Simulation summary

| formula | symmetry | system | theory | calculated band gap Eg [eV] |
|---|---|---|---|---|
| RuZr2Si2 | Immm, orthorhombic | -0.5% [001] uniaxial strain | r²SCAN | 0.00 |